DFT results

oxygen-deficient antipolar Pbca ZrO2 with cation fractions of 3.12% Y and 3.12% Gd compensated by vacancies at 1.56% of the oxygen positions, zero pressure, one Zr30YGdO63 SQS
functional: PBEsol
remark: not checked against measurements
energy above the polar orthorhombic phase (Pca2_1): -6.5 meV per formula unit

NbAl3 (I4/mmm), Rh migration by the vacancy mechanism, on Al's site, paired with a vacancy of Al
functional: r2SCAN
remark: not checked against measurements; activation energies built on it missed their lab check
migration energy in the (001) plane: 1.69 eV
upper-bound activation energy for migration in three dimensions: 1.86 eV
energy of the highest solute–vacancy exchange transition state above the lowest-energy solute–vacancy pair: 1.69 eV

ZB gallium(III) arsenide, gallium-on-arsenic antisite next to a beryllium-on-gallium substitution, charge -1, atom: Ga with 3 Ga at 2.38 Å, part of the defect
functional: r²SCAN ΔSCF
remark: such values missed their lab check, which had only other elements; one k-point can split like atoms by about 0.3 eV
Ga 2p initial-state CLS vs. defect-free bulk: -0.80 eV

MgZnSe2 (P-4m2), bismuth-on-zinc substitution, ordered alloy, chemical potentials referenced to the elemental phases
functional: rev-vdW-DF2 with HSE06 band edges
remark: not checked against measurements
midgap formation energy: 1.82 eV
most stable charge state with the Fermi level at midgap: 1 e

near-interfacial As vacancy in the HfO2/InAs(001) heterostructure (In-terminated substrate), 5.0 Å into the InAs from interface 1, the upper cation-terminated (001) face of InAs against HfO2, at a site bonded to 4 In, Fermi level at the VBM of InAs, against grey As
functional: r2SCAN
remark: one site in one model; not checked against measurements
formation energy of the +3 charge state: 2.55 eV
formation energy of the +2 charge state: 2.68 eV
formation energy of the +1 charge state: 2.25 eV
formation energy of the 0 charge state: 2.79 eV
formation energy of the -1 charge state: 3.07 eV
formation energy of the -2 charge state: 3.92 eV

Si-N bond-breaking reaction in wet etching of silicon nitride by aqueous H3PO4 plus H3O⁺ (cluster model Si(NHSiH3)2(OH)-NHSiH3), 3 extra explicit water molecules, etchant 1 M with components pre-complexed, second non-lowest alternative, associative route
functional: PBE0-D3(BJ)/SMD//B3LYP-D4
remark: this method missed its lab check; ωB97M-V's Si-N barriers are far below those from measured etch rates
Gibbs free energy barrier at 25 °C (largest rise from the reactants or any preceding minimum): 51.2 kJ mol⁻¹

CH3 adsorbed on the (111) surface of rhodium precovered with 1.3 hfac per nm², 1.57 nm² cell, hfac: hexafluoroacetylacetonate
functional: rev-vdW-DF2
remark: this method missed its lab check on clean surfaces; the clean surface's cell may differ in width
shift in adsorption energy vs. the clean surface (positive if weaker): -0.12 eV

(101) surface of α-cristobalite SiO2 with 4.9 Q³ silanols/nm², band of the O-H stretch of weakly hydrogen-bonded OH bonded to Si (2 modes per cell) at the reacting site before the step O-HfCl3* + H2O2 → O-HfCl2(OOH)* + HCl (earlier: HfCl4 binds at O-H and loses Cl as HCl), 1.6 nm² supercell
functional: HSE06-D3(BJ)
remark: such values missed their lab check in r2SCAN+rVV10
intensity-weighted average harmonic wavenumber: 3855 cm⁻¹

diamond cubic elemental silicon, tellurium at a substitutional site next to selenium at a substitutional site, spin magnetic moments of 0 and 1 μB in charge states +2 and +1, respectively
functional: HISS
remark: such values missed their lab check
Eem^vert (e⁻ capture, initial q = +2): 0.35 eV
vertical photoionisation energy for electron release from charge state +1: 0.42 eV
vertical emission energy for radiative capture of a hole by the defect in charge state +1: 1.00 eV
Franck-Condon photoionization energy for hole release from charge +2: 1.07 eV

the reaction Ru(cod)(CO)3* + O* → Ru(cyclo[CCH2CH2CHCHCH2CH2CH])(CO)3* + OH* on Ru(0001) precovered with 7.5 O per nm², 1.59 nm² cell, cod: 1,5-cyclooctadiene
functional: RPBE//rev-vdW-DF2
remark: the clean surface's cell may differ in width; the clean surface's value is doubtful
coverage-induced shift of the transition-state energy from its clean-surface value, both relative to the gas phase: 1.83 eV

bilayer of H-MoSTe (S-Mo-Te from the bottom) in AbA CbC stacking, site letters run upward through the stack, cations lowercase and anions uppercase
functional: rev-vdW-DF2
remark: not checked against measurements; rough, as the gap is nearly or fully closed
electrostatic potential offset between vacuum plateaus (top minus bottom): 2521.6 mV
rigid-layer shear mode frequency: 13.0 cm⁻¹
interlayer breathing mode frequency in the rigid-layer approximation: 27.9 cm⁻¹

interstitial H in amorphous In-Mg oxide (In:Mg = 5:1), mean over sites
functional: r²SCAN + transition-state theory
remark: a learned potential made the glass; not checked against measurements; leaves out hops that are too fast for the theory, which lowers the mean
base-10 logarithm of the transition-state-theory rate (per second) of the lowest-barrier proton migration step to another O, q = +1, 400 °C: 9.1